Simulation summary

[WC] WMo (Imma, no. 74), +1.2% [010] uniaxial strain: DOS near EF (about ±0.2 eV) = 0.534 states/eV per atom
[DFT (PBEsol)] ReMn2Si (Fm-3m, no. 225) (remark: doubtful): DOS near EF (about ±0.2 eV) = 0.646 states/eV per atom
[DFT (PBEsol)] PdAl (Pm-3m), on the lattice of PdIn: DOS near EF (about ±0.2 eV) = 0.371 states/eV per atom, mean Fermi speed = 9.225 10⁵ m/s
[SCAN] AuGaAl (F-43m), +4.5% biaxial strain in the (001) plane, other dimensions held: DOS near EF (about ±0.2 eV) = 0.300 states/eV per atom, mean Fermi speed = 11.10 10⁵ m/s
[DFT-LDA] B1 LaAs (remark: doubtful): DOS near EF (about ±0.2 eV) = 0.119 states/eV per atom
[DFT-LDA] Cd3Zn5 (Pmm2), at 12 GPa: DOS near EF (about ±0.2 eV) = 0.243 states/eV per atom
[optB88-vdW] NbZr2CN2 (P3m1, no. 156): DOS near EF (about ±0.2 eV) = 0.335 states/eV per atom
[DFT-LDA] MnCuCd2 (P4/mmm, no. 123), biaxial ε∥ = -1.2%, (001) plane: DOS near EF (about ±0.2 eV) = 0.576 states/eV per atom, spin polarisation in the vicinity of the Fermi level = -49.44 %, maximum spin magnetic moment on a single atom = 4.017 μ_B
[DFT (PBE)] bcc Fe (Im-3m): DOS near EF (about ±0.2 eV) = 0.962 states/eV per atom, mean Fermi speed = 3.962 10⁵ m/s, spin polarisation in the vicinity of the Fermi level = 47.85 %, Hill shear modulus = 86.91 GPa, VRH-averaged elastic modulus E = 226.8 GPa, stiffness matrix element C11 = 279.1 GPa [expt.: shear modulus = 81.6 GPa (293 K), Young's modulus = 210 GPa (99% Fe), C11 = 226 GPa (α, 298 K)]
[DFT (PBEsol)] TiIrCoAl (P4mm, no. 99): DOS near EF (about ±0.2 eV) = 0.590 states/eV per atom, unscreened plasma energy averaged over polarisation directions = 2.951 eV, unscreened plasma energy in the basal plane = 3.388 eV, ρ0λ averaged over transport directions = 17.17 10⁻¹⁶ Ω m², in-plane ρ0 × λ (⊥ c) = 12.99 10⁻¹⁶ Ω m²
[DFT (PBE)] Li2Ag4ZnPb (R-3m, no. 166): DOS near EF (about ±0.2 eV) = 0.276 states/eV per atom
[DFT (PBE)] fluorite-type PtSn2 (Fm-3m, no. 225): DOS near EF (about ±0.2 eV) = 0.343 states/eV per atom, Hill shear modulus = 24.94 GPa, VRH-averaged elastic modulus E = 68.36 GPa, stiffness matrix element C11 = 131.2 GPa, stiffness matrix element C12 = 66.61 GPa, stiffness matrix element C44 = 20.97 GPa
[DFT (PBEsol)] SrFeCO2 (P4/mmm, no. 123): DOS near EF (about ±0.2 eV) = 0.365 states/eV per atom, spin polarisation in the vicinity of the Fermi level = -3.37 %, maximum spin magnetic moment on a single atom = 1.963 μ_B
[DFT (PBEsol)] Li4SnH4 (I4/m, no. 87), at the lattice parameters of Li4VH4: DOS near EF (about ±0.2 eV) = 0.168 states/eV per atom
[DFT (PBEsol)] Hf3TiN4 (Pm-3m, no. 221), ε_biax = +2% in the (111) plane, all other strains zero: DOS near EF (about ±0.2 eV) = 0.383 states/eV per atom, ΔE vs. the undeformed cell = 16.87 meV/atom, mean in-plane stress σ∥ (positive = tensile) = 12.16 GPa
[RPBE] MnFeB2 (Pmc21): DOS near EF (about ±0.2 eV) = 0.508 states/eV per atom, spin polarisation in the vicinity of the Fermi level = -55.47 %, maximum spin magnetic moment on a single atom = 1.932 μ_B
[DFT (r2SCAN)] Co2Ge (P6_3/mmc, no. 194), at p = 6 GPa: DOS near EF (about ±0.2 eV) = 0.866 states/eV per atom
[DFT (PBE)] Ba2TiTaO6 (P4/mmm, no. 123), biaxial ε∥ = -1%, (001) plane: DOS near EF (about ±0.2 eV) = 0.236 states/eV per atom, ΔE vs. the undeformed cell = 3.342 meV/atom, mean in-plane stress σ∥ (positive = tensile) = -3.672 GPa
[DFT (PBEsol)] TaMoS4, sheet: DOS near EF (about ±0.2 eV) = 0.440 states/eV per atom
[DFT (PBE)] HfTiSi2 (Pmmm): DOS near EF (about ±0.2 eV) = 0.514 states/eV per atom, mean Fermi speed = 4.356 10⁵ m/s
[AM05] HfTiSe2Te2, sheet, at the lattice parameters of HfZrSe2Te2 (remark: doubtful): DOS near EF (about ±0.2 eV) = 0.244 states/eV per atom
[WC] Sc6BSnSi (P-6, no. 174): DOS near EF (about ±0.2 eV) = 1.532 states/eV per atom
[rev-vdW-DF2] NbSiC2 (P-3m1, no. 164): DOS near EF (about ±0.2 eV) = 0.195 states/eV per atom
[LDA (VWN)] CoCu (P-6m2, no. 187): DOS near EF (about ±0.2 eV) = 1.145 states/eV per atom, mean Fermi speed = 2.867 10⁵ m/s, spin polarisation in the vicinity of the Fermi level = -67.24 %, maximum spin magnetic moment on a single atom = 1.512 μ_B